Simulation summary

Calculations on the point defect Li_C in cubic diamond (carbon) (charge +1, spin 1, about C3v symmetry, nucleus: C with 4 C at 1.52 to 1.56 Å and 1 Li at 2.06 Å, 1.52 Å from the atom with the most spin, mean of 3 alike) with PBEsol on HSE06 geometries (remark: may be spin-contaminated) yield a ¹³C isotropic hyperfine parameter a_iso of -4.01 MHz, an axial component b of the carbon-13 hyperfine tensor (A∥ = a + 2b) of 1.26 MHz and an atomic spin population (Voronoi partitioning) of 0.012 electrons.
With PBEsol, we obtain for the band of the rock of CH3 bonded to In (4 modes per cell) at the reacting site after the step InMe3 → InMe2* + Me* on Ru(0001), with a quarter layer of O in hcp hollows (2×2) (1.0 nm² cell) (remark: not checked against measurements; another conformer than in r2SCAN+rVV10; the product may have lower forms) a surface-normal component of the infrared intensity per cell of 36 km/mol.
Calculations on a Ga atom (with a share of the trapped electrons; neighbours O at 1.89, 1.90 and 1.90 Å; nearest metal Ga at 2.45 Å; 1.54 Å from the defect) at an O vacancy holding one H (charge -1; as H on metal; the missing O was bonded to 3 Ga; nearest metals Ga at 1.5 Å, Ga at 1.7 Å, Ga at 2.0 Å, Ga at 3.1 Å and Ga at 3.3 Å) in amorphous Ga2O3 with HSE06 on r2SCAN geometries (remark: such values missed their lab check; a learned potential made the glass; metals trap two of the electrons) yield a ⁷¹Ga quadrupolar coupling constant C_Q of -25.7 MHz and an electric field gradient asymmetry parameter of 0.34.
Calculations on the Ag_Zn-N_O associate in wurtzite zinc oxide (charge -1, spin 1/2, about C3v symmetry, nucleus: O with 4 Zn at 1.95 to 1.99 Å, 3.29 Å from the atom with the most spin, mean of 6 alike) with r2SCAN on HSE06 geometries yield a ¹⁷O quadrupole coupling constant of -0.34 MHz and an atomic spin population (Voronoi partitioning) of -0.001 electrons.
With PBEsol, we obtain for the band of the O-H stretch of OH bonded to Hf (one mode per cell) at the reacting site before the step O-H* + AlMe3 → O-AlMe2* + CH4 on hydroxylated m-HfO2(-111) with 2.3 terminal and 2.3 bridging OH groups per nm² (1.3 nm² cell) (remark: not checked against measurements) a surface-normal component of the infrared intensity per cell of 10 km/mol.
Calculations on the point defect Al_i in cubic lanthanum oxide in #206 with r2SCAN (remark: this charge state isn't settled) yield a Bader charge of the Al atom in charge state +3 of 2.54 e and a Bader charge of the Al atom in charge state +1 of 1.44 e.
Calculations on a Zn atom (bonded to 5 O; to 4 O without the defect; 3.57 Å from the defect) at an O vacancy (charge +2; the missing O was bonded to 1 Ga and 2 Zn; nearest metals Ga at 1.8 Å, Zn at 2.1 Å, Zn at 2.5 Å, Zn at 3.2 Å and Zn at 3.6 Å) in amorphous oxide of Ga and Zn in the atomic ratio 1:5 with r2SCAN (remark: not checked against measurements; a learned potential made the glass; without the cell's charged background, about 0.2 eV higher per unit of positive charge; with the core hole its sign may differ) yield an initial-state Zn 1s binding energy relative to the average for zinc in the defect-free film of 0.06 eV and an initial-state Zn 1s core-level shift (CLS) from the same atom's binding energy in the pristine structure of 0.08 eV.
With RPBE on r2SCAN geometries, we obtain for Sn migration by the vacancy mechanism in PtAl2 in Fm-3m (on Al's site, paired with a vacancy of Al) (remark: not checked against measurements; activation energies built on it missed their lab check) a migration barrier in all three dimensions of 0.95 eV and a highest saddle-point energy for solute jumps, relative to the most stable solute–vacancy pair of 0.95 eV.
With harmonic transition-state theory on rev-vdW-DF2, we obtain for the reaction Si3H8* → SiH3SiH2SiH2* + H* on Co/Si-terminated CoSi(100) precovered with 0.6 iPr-dad per nm² (1.56 nm² cell, iPr-dad: 1,4-diisopropyl-1,4-diazabutadiene) (remark: this method missed its lab check on clean surfaces' barriers; an adsorbed state may be short-lived) a log10 of the backward rate constant in site⁻¹ s⁻¹ at 300 °C and unit coverages of 6.1.
With PBE0-D3(BJ)/SMD//B3LYP-D4, we obtain for the aqueous cleavage of the Si-C bond of Si(OH)2F-CH3 (a cluster model of a low-k organosilicate) by water (helped by NH3) (3 further explicit waters, etchant at 1 mol/L, associative path) (remark: this method missed its lab check) an effective activation Gibbs energy at 25 °C (maximum rise above the lowest preceding minimum, reactants included) of 146.6 kJ mol⁻¹ and a decadic logarithm of the Eyring–Polanyi rate per bond in s⁻¹ at 25 °C with etchant at 1 mol dm⁻³ of -12.9.
Calculations on an N atom (in a molecule with no bond to the surface; bonded to 2 N; accepting an H bond from N) of intact adsorbed benzotriazole on β-Si3N4(0001) with 6.0 NH2 and 6.0 NH per nm² (coverage 0.67 per nm²) with r2SCAN ΔSCF on r2SCAN+rVV10 geometries (remark: not checked against measurements) yield a core-level N 1s binding-energy shift (relative to N bonded to 2 N in gaseous benzotriazole) of -1.69 eV, an initial-state part of the N 1s shift (relative to N bonded to 2 N in gaseous benzotriazole) of -0.72 eV and a final-state (screening) part of the N 1s shift (relative to N bonded to 2 N in gaseous benzotriazole) of -0.97 eV.
With harmonic transition-state theory on RPBE//rev-vdW-DF2, we obtain for the reaction Ti(N(CH3)2)2Cl2* + Si* → Ti(N(CH3)2)2Cl* + SiCl* on Si-terminated C49-TiSi2(021) (axes a < c < b) a 200 °C forward rate constant per site at unit coverages, log10(k/s⁻¹) of 6.1, a 300 °C forward rate constant per site at unit coverages, log10(k/s⁻¹) of 7.2, a 400 °C forward rate constant per site at unit coverages, log10(k/s⁻¹) of 7.9 and a log10 of the backward rate constant in site⁻¹ s⁻¹ at 300 °C and unit coverages of 3.8.
Calculations on the surface reaction SiHCl3* → SiHCl2* + Cl* on the (111) face of NiSi with mixed Ni–Si termination and 1.9 preadsorbed OCH(CH3)CH2N(CH3)2 per nm² (1.54 nm² cell, dmap: 1-dimethylamino-2-propoxide) with optB88-vdW//rev-vdW-DF2 (remark: the same calculation in rev-vdW-DF2 missed its lab check on clean surfaces' barriers; the layer has a lower arrangement that the search missed; the clean surface was searched harder than the layer; the saddle is mainly another motion than the bond's breaking; the clean surface's cell may differ in width) yield a ΔΔE_TS (covered − clean, each vs. gas phase) of -0.40 eV.
With harmonic transition-state theory on optB88-vdW//rev-vdW-DF2, we obtain for dissociation of Rh(acac)(CO)2* into Rh(CO)2* and acac* on Rh(211) holding 5.6 Al adatoms per nm² (1.78 nm² cell, acac: acetylacetonate) (remark: the same calculation in rev-vdW-DF2 missed its lab check on clean surfaces' barriers; the barrier may be too high, as the path starts above the reactants' lowest state; may be too fast, as any rise to the separated fragments isn't counted; further bonds break past the saddle) a log10 of the reaction probability per incident gas molecule at 300 °C of 0.0.
Calculations on Si3H8* + F* → SiH3SiH2SiH2* + HF* on Si-terminated tetragonal WSi2(112) at a precoverage of 14.5 F/nm² (1.24 nm² cell) with harmonic transition-state theory on RPBE//rev-vdW-DF2 (remark: the surface itself rearranges; the layer rearranges into a lower form than its reference; the layer rearranges into a higher form than its reference, and a lower one may exist; the layer has a lower arrangement that the search missed; may include a further rebuilding of the surface) yield a log10 of the backward rate constant in site⁻¹ s⁻¹ at 300 °C and unit coverages of -4.6.
Calculations on a Hf atom (bonded to 4 N, and to N of the surface) of intact adsorbed Hf(NEtMe)4 on clean TiN(100) slab (coverage 0.56 per nm²) with RPBE ΔSCF on r2SCAN+rVV10 geometries (remark: not checked against measurements; less sure for a transition metal in a compound) yield a core-level Hf 4f7/2 binding-energy shift (relative to Hf bonded to 4 N in gaseous Hf(NEtMe)4, after adding the adsorbate-free surface's work function) of -1.35 eV.
Calculations on gaseous benzotriazole with G0W0@ωB97X-D3(BJ)//ωB97X-D3(BJ) yield a binding energy of occupied level 1, counted from the highest, with levels of like energy grouped of 9.0 eV, a binding energy of occupied level 2, counted from the highest, with levels of like energy grouped of 9.3 eV, a binding energy of occupied level 3, counted from the highest, with levels of like energy grouped of 10.3 eV, a binding energy of occupied level 4, counted from the highest, with levels of like energy grouped of 11.5 eV, a binding energy of occupied level 5, counted from the highest, with levels of like energy grouped of 12.2 eV and a binding energy of occupied level 6, counted from the highest, with levels of like energy grouped of 12.6 eV.
With r2SCAN+rVV10, we obtain for the O-centered Al₂O dangling bond near the monolayer WSe2–amorphous Al2O3 interface after H addition (1.5 Å into the amorphous Al2O3 from interface 1) (remark: one site in one model; a lower structure may be missing; not checked against measurements) a H binding energy vs. the free atom, positive when bound, EF at the 1L-WSe2 VBM of 4.71 eV, a binding energy of H relative to the free atom (positive = bound), Fermi energy at the gap centre of monolayer WSe2 of 4.00 eV and an Eb relative to an isolated H atom (positive if bound), EF at the conduction-band minimum of monolayer WSe2 of 3.30 eV.
Calculations on interstitial As in Ga3AlP4 in P-43m (an ordered alloy) with r2SCAN with HSE06 band edges (remark: a lower state may be missing; a further charge may be stable) yield a lower limit of the stable charge states of -1 e.
With HISS, we obtain for a near-interface Si dangling bond with two Si and one Ge back-bonds at SiO2 on Si-strained Si0.75Ge0.25(110) (0.8 Å into the Si0.75Ge0.25 from interface 2, total charge +1, reaction: Si-H + H on an anion → bare Si + H2) (remark: one path at one site in one model; the H2 is bound to the site; the same calculation in HSE06 missed its lab check) an energy of the transition structure minus the summed energies of a lone neutral dangling bond, a gas-phase H2 molecule and a hole at the Si0.75Ge0.25 VB maximum of 0.23 eV and a final-state energy relative to the isolated neutral dangling bond, gas-phase H2 and a hole at the Si0.75Ge0.25 VBM of -0.04 eV.
Calculations on the reaction P=O + H2 → P(H)-OH of one molecule with one P=O bond in P-doped silica glass (PSG, atomic P/Si = 1/8, Si32P4O74 supercell) (at one 1.45 Å bond picked as typical, with the attacked P bonded to O at 1.45, O at 1.57, O at 1.57 and O at 1.58 Å, and the double bond's O to 1 P) with r2SCAN+rVV10 (remark: the glass is a bond-switching model) yield a calculated gamma-point energy gap of the simulation cell before exposure to the molecule of 5.94 eV, a calculated zone-centre energy gap of the cell before the neighbouring molecule reacts of 6.00 eV, a calculated supercell bandgap at the Γ point in the transition state of 4.75 eV and a calculated cell bandgap at the Γ point after the reaction of 5.85 eV.
With rev-vdW-DF2, we obtain for an ordered monolayer of the alcohol C4H10O (R-OH → RO* + H*, R = butyl, H* on a surface anion) on unmodified GaN (10-10) surface (2.43 molecules per nm², 2 per cell) a number of gauche defects in the chains of 0 per cell, a mean molecule–substrate bond count of 1 per molecule and a mean bond length between adsorbate O and surface Ga of 1.84 Å.
Calculations on the point defect P_Al in Al2SbAs in #115 (an ordered alloy) with HSE06 yield a no-phonon line energy for hole trapping by the defect in charge state 0 of 0.71 eV, a relaxation energy E_rel (hole capture, initial charge 0) of 0.18 eV, a ⟨ħω⟩ (h⁺ capture, initial q = 0) of 29 meV, a Huang–Rhys factor S (lower bound, hole capture, q = 0) of 6.4, a crossing-point barrier for nonradiative multiphonon hole capture by the center in charge state 0 of 0.37 eV and an emission peak energy for radiative hole capture in charge state 0 of 0.52 eV.
Calculations on O interstitial near the amorphous HfO2/amorphous In2O3 interface (2.9 Å into the amorphous In2O3 from interface 2, bonded to 1 Hf + 2 In at charge +1, bonded to 4 In at charge -2) with HISS (remark: one site in one model; the glass itself may hold the carrier; the defect moves or rebonds away from this site; not converged with the cell's size; the same calculation in HSE06 missed its lab check) yield a 0/-2 CTL referenced to the VBM of amorphous In2O3 of 2.54 eV.